Computed values

At the binary-encounter-Bethe (BEB) theory on G0W0 levels//ωB97X-D3(BJ) level, gaseous SiH3(NEt2) (name: (diethylamino)silane) (remark: not checked against measurements) shows an electron-impact ionisation rate coefficient for Maxwellian electrons at kT = 2 eV of 4.3e-16 m³/s, an electron-impact ionisation rate coefficient for Maxwellian electrons at kT = 3 eV of 3.5e-15 m³/s, an electron-impact ionisation rate coefficient for Maxwellian electrons at kT = 5 eV of 2.4e-14 m³/s and an electron-impact ionisation rate coefficient for Maxwellian electrons at kT = 10 eV of 1.3e-13 m³/s. According to RPBE on r2SCAN geometries, Nb-site Na in tetragonal Nb4N3 (I4/mmm, no. 139) (lowest-energy inequivalent site) (remark: not checked against measurements) has a heat of solution of sodium (references: bulk Na and bulk Nb) of 1.49 eV. At the PBEsol (partly with r2SCAN force constants) + T-matrix level, Mn on Hf's site in monoclinic HfO2 (P21/c) (charge -2, 5 unpaired electrons) (remark: not checked against measurements; the defect's scattering is probably a little low; a charged defect's resonance can depend on the cell's size; leaves out scattering by the defect's spin or reorientation; the host's anharmonic force constants fit less well than usual) shows a f_res,min from the phonon scattering phase shifts, sharp or broad resonance of 7.3 THz. At the ωB97X-D3(BJ) level, gaseous PdH(hfac)⁺ (doublet, rearranged, cation of: (hexafluoroacetylacetonato)hydridopalladium) shows a ZPVE of 2.164 eV. According to TASK, an Al vacancy near the interface of SiO2 on the polar faces of Al0.25Ga0.75N (5.9 Å into the Al0.25Ga0.75N from interface 1, the metal face, (0001), of Al0.25Ga0.75N against SiO2, at a site bonded to 4 N) (remark: one site in one model; shallow levels aren't counted; the defect moves or rebonds away from this site; a broken-symmetry spin state) has an equilibrium trap charge state with the Fermi level at E_v of Al0.25Ga0.75N of 3 e and a stable charge q at the Al0.25Ga0.75N conduction-band edge Fermi level position of -3 e. At the r²SCAN level, vacancy-compensated Gd-doped Pca2₁ HfO2, Gd on 6.25% of cation sites and vacancies on 1.56% of O sites ((001) film, -2% biaxial strain, Hf30Gd2O63 SQS cell, homogeneous polarization switching via the tetragonal phase) (remark: not checked against measurements) shows a polarization switching barrier of 64.9 meV per formula unit, a ΔE(reversed − initial), same dopant site occupancy of 26.7 meV per formula unit and a switched charge density along c divided by two (P_s) of 53.0 μC/cm². At the DD-r2SCAN level, Mg-site Tc in periclase (magnesium monoxide) (total magnetization (μB): 1 for q = 0, 0 for q = -1) (remark: the carrier changes its orbital on the way; such barriers missed their lab check, and real ones can be far lower) shows an electron capture barrier E_b (classical, CCD, initial charge state q = 0) of 0.17 eV and a ΔE_b for e⁻ capture (Marcus), initial charge state 0 of 0.18 eV. According to PBEsol ΔSCF on r2SCAN+rVV10 geometries, a C atom (bonded to H, 2 C and Ir; one of 7 alike) of intact adsorbed (1,5-cyclooctadiene)(ethylcyclopentadienyl)iridium on (2×2)-O_fcc/Ir(111) at θ_O = 0.25 (adsorbed at a surface density of 0.98 × 10¹⁴ per cm²) (remark: not checked against measurements; the hole is probably overscreened in this small cell; a charge-transfer final state, so the main line may lie higher) has a core-level C 1s binding-energy shift (relative to C bonded to H, 2 C and Ir in gaseous Ir(EtCp)(cod), a mean over 7 such atoms, after adding the adsorbate-free surface's work function) of 0.66 eV. At the ωB97M-V/C-PCM//B3LYP-D4 level, aqueous Si-Ge oxidation by CH3CO3H (SiGe cluster model: SiF3-Ge(GeH3)3) (microsolvated by 3 additional H2O, etchant at 1 M, multistep oxidative route, not the lowest identified) (remark: this method missed its lab check; ωB97M-V's barriers for Ge and SiGe are far above those from measured etch rates) shows an overall free-energy barrier ΔG‡ (25 °C, largest climb from the reactants or any earlier minimum) of 65.9 kJ/mol. At the LAK on r2SCAN geometries level, an O atom (bonded to 2 In and 1 Ga at 1.86 to 2.19 Å) in a-In–Ga–Zn–O with cation ratio In:Ga:Zn = 3:1:1 (quenched structure 6, no defects) (remark: such values missed their lab check; a learned potential made the glass) shows a ¹⁷O C_Q of 4.71 MHz. At the rev-vdW-DF2 level, SiCl4(ads) → SiCl3(ads) + Cl(ads) on C54 TiSi2(111) (Si termination, CH3CH(CH3)O precoverage 3.7 nm⁻²) (A = 1.36 nm²) (remark: this method missed its lab check on clean surfaces' barriers; the surface itself rearranges; the barrier may be too low, as DFT didn't follow the whole path) shows a forward barrier E_a,fwd, referenced to the adsorbed reactant of 0.87 eV and a transition-state energy referenced to the vapor-phase reactant of 0.38 eV. At the DLPNO-CCSD(T)/CBS//B3LYP-D4 plus ωB97M-V/SMD solvation level, borosilicate glass B-O scission by HF (aqueous, cluster model B(OH)2-OSi(OH)3) (A-type (associative) path, +1 explicit H2O, 1 M etchant) (remark: this method missed its lab check) shows a ΔG(separated reactants → reactant complex) at 25 °C of 22.2 kJ/mol, a first transition-state free energy with respect to infinitely separated reactants (boron–fluorine bond formation and hydrogen transfer, 25 °C) of 64.5 kJ/mol, a Gibbs free energy at 25 °C of adduct intermediate Int1 referenced to the infinitely separated reactants of 61.1 kJ/mol, a Gibbs energy ΔG of transition state 2 (transfer of hydrogen) relative to the infinitely separated reactants at 25 °C of 75.0 kJ/mol, a ΔG(separated reactants → adduct Int2) at 25 °C of 19.1 kJ/mol and a ΔG(separated reactants → TS3) at 25 °C with 2 H transfers in TS3 of 59.8 kJ/mol. At the transition-state theory on rev-vdW-DF2//r2SCAN+rVV10 level, the reaction O-SiHCl2* + H2O2 → O-SiCl2(OH)* + H2O (oxidant's insertion; following O-H* + SiHCl3 → O-SiHCl2* + HCl; the grafted Si is bonded to one O of the surface) on α-cristobalite SiO2(101) with a single-silanol density of 4.9 nm⁻² (simulation cell of area 1.63 nm²) (remark: not checked against measurements; a lower path may exist) shows a base-10 logarithm of the forward reaction rate (s⁻¹ per vacant site) for the gaseous reactant at 1 Torr and 100 °C of 1.0, a base-10 logarithm of the forward reaction rate (s⁻¹ per vacant site) for the gaseous reactant at 1 Torr and 200 °C of 1.0, a base-10 logarithm of the forward reaction rate (s⁻¹ per vacant site) for the gaseous reactant at 1 Torr and 300 °C of 1.0, a base-10 logarithm of the forward reaction rate (s⁻¹ per vacant site) for the gaseous reactant at 1 Torr and 400 °C of 1.0, a log10 of the first-order rate constant in s⁻¹ for barrier crossing from the adsorbed state at 100 °C of 4.1 and a log10 of the first-order rate constant in s⁻¹ for barrier crossing from the adsorbed state at 200 °C of 5.7. At the r²SCAN level, a freestanding (10-11) thin film (t = 0.67 nm) of hexagonal titanium (Ti) (P63/mmc, no. 194) (conduction along [1-210] at 300 K, 6 layers of atoms, each face ending in Ti and cut 0.37 Å above the layer beneath) (remark: not checked against measurements; magnetic here, unlike the bulk, perhaps spuriously; functionals differ widely on its moments; very sensitive to the Fermi level) shows a G_ball/W (ΔE_F = -0.2 eV) of 4.77 G₀/nm, a G_ball/W (ΔE_F = -0.1 eV) of 5.64 G₀/nm, a G_ball/W (ΔE_F = +0.1 eV) of 4.18 G₀/nm and a G_ball/W (ΔE_F = +0.2 eV) of 3.77 G₀/nm. At the HSE06 on r2SCAN geometries level, an In atom (bonded to 6 O; 2.46 Å from the defect) at interstitial H (charge -1; as a hydroxyl; nearest metals In at 2.5 Å, In at 2.5 Å, Zn at 2.5 Å, In at 2.8 Å and In at 3.0 Å) in a-In–Ga–Zn–O with cation ratio In:Ga:Zn = 4:1:1 (remark: such values missed their lab check, which had only other elements; a learned potential made the glass; metals trap two of the electrons, and in HSE06 such forms are almost never as stable as charge +1; includes a lasting rearrangement of the glass; the sign means little, as η is near 1) shows a ¹¹⁵In nuclear quadrupole coupling constant (C_Q) of -187 MHz. At the HSE level, Ga-site Li adjacent to Ga-site Zr in monoclinic gallium sesquioxide (charge 0, spin 1/2, on the Ga site with 4 O at a mean 1.84 Å and the Ga site with 6 O at a mean 2.00 Å, about C1 symmetry, nucleus: Ga with 4 O at 1.81 to 1.89 Å, 1.89 Å from the atom with the most spin) (remark: the isotropic part lacks core polarization) shows a smallest-magnitude principal value of the ⁶⁹Ga hyperfine tensor of -78.6 MHz, an intermediate-magnitude principal value of the ⁶⁹Ga hyperfine tensor of -81.7 MHz and a ⁶⁹Ga A-tensor eigenvalue of largest magnitude of -83.7 MHz. At the G0W0@ωB97X-D3(BJ)//ωB97X-D3(BJ) level, gaseous imidazole shows an ionization energy of occupied level 1, counted from the highest, degenerate levels grouped of 9.0 eV, an ionization energy of occupied level 2, counted from the highest, degenerate levels grouped of 10.4 eV, an ionization energy of occupied level 3, counted from the highest, degenerate levels grouped of 10.5 eV, an ionization energy of occupied level 4, counted from the highest, degenerate levels grouped of 14.4 eV, an ionization energy of occupied level 5, counted from the highest, degenerate levels grouped of 14.8 eV and an ionization energy of occupied level 6, counted from the highest, degenerate levels grouped of 15.3 eV. At the HSE06 on r2SCAN+rVV10 geometries level, monolayer GaSe supported by a polar CuBiP2Se6 monolayer (cells: √3×√3 on 1×1, rotation: 30°, strained to fit: polar layer, its dipole: away from GaSe, its contact side: without Cu) (remark: not checked against measurements) shows a CBO (GaSe CBM minus polar-layer CBM) of 0.692 eV and a GaSe conduction band edge position versus the vacuum level outside the polar layer's bottom surface of -2.993 eV. According to optB88-vdW//rev-vdW-DF2, the reaction CF* → C* + F* on Ru(0001) precovered with 3.9 O per nm² (1.02 nm² cell) (remark: the same calculation in rev-vdW-DF2 missed its lab check on clean surfaces' barriers) has a forward barrier E_a,fwd, referenced to the adsorbed reactant of 1.13 eV, a reverse activation energy relative to the separately adsorbed products of 1.28 eV and a ΔE_TS relative to the clean surface (gas-phase reference for both) of 0.79 eV. According to r2SCAN ΔSCF on HSE06 geometries, a Si atom (bonded to 1 H at 1.43 Å and 3 O at 1.61 to 1.63 Å; bonded to the added H; 1.5 Å into the amorphous SiO2 from the interface) at interstitial H (charge -1; 2.4 Å into the amorphous SiO2 from the interface) in a stack of nitrided SiO2 film on a 4H-SiC(11-20) substrate (remark: atoms' shifts narrowly missed their lab check; one small model of the interface; the frozen core made Si's shifts 12% too large in test molecules; includes this model's interface dipole) has a Si 2p BE shift (reference: mean peak position inside defect-free 4H-SiC) of 1.39 eV. At the LC-ωPBE-D3(BJ)/SMD//B3LYP-D4 level, the aqueous cleavage of the W-N bond of WO2(OH)-NHWO2OH (a cluster model of the oxidised surface of a nitride of W) by HF with H3O⁺ (3 further explicit waters, etchant at 1 mol/L, its parts already together, a path on which the metal first binds the new group) (remark: this method missed its lab check; includes the metal's uptake of water; the metal may hold too few waters; forms with a further bridge, which can be much lower, were left out) shows a ΔG(separated reactants → reactant complex) at 25 °C of -52.4 kJ/mol, a first transition-state free energy with respect to infinitely separated reactants (tungsten–fluorine bond formation and hydrogen transfer, 25 °C) of -38.0 kJ/mol, a G_rel of the intermediate after coordination of a new non-water ligand to the metal and before bond cleavage (25 °C, reference: separated reactants) of -82.3 kJ/mol, a G(TS2) − G(separated reactants) for the W–N bond-breaking step at 25 °C of -48.7 kJ/mol and a Gibbs energy ΔG of the post-reactive complex relative to the reactants at infinite separation (25 °C) of -150.0 kJ/mol. According to r²SCAN, Al-site K in hexagonal vanadium aluminium carbide (V2AlC) (P63/mmc, no. 194) (remark: not checked against measurements) has a heat of solution of potassium (references: bulk K and bulk Al) of 6.22 eV. According to GGA-PBEsol, a 4-atom Ru cluster on bare monoclinic WO3(001) (lowest form found, unreacted with the surface) (remark: the same calculation in r2SCAN+rVV10 missed its lab check; an atom lies within the surface; the flat form isn't level) has an energy to remove one atom from the cluster as an isolated adatom of 2.70 eV. According to HSE06 on r2SCAN geometries, an O atom (bonded to 3 Ga; to 1 In and 2 Ga without the defect; 2.35 Å from the defect) at interstitial H (charge -1; as H on metal; nearest metals In at 1.9 Å, Ga at 1.9 Å, Zn at 2.6 Å, Ga at 2.8 Å and Zn at 3.1 Å) in amorphous In-Ga-Zn oxide (In:Ga:Zn = 1:4:1) (remark: such values missed their lab check; a learned potential made the glass; usually not the lowest form at this charge; includes a lasting rearrangement of the glass) has a ¹⁷O C_Q of 3.94 MHz.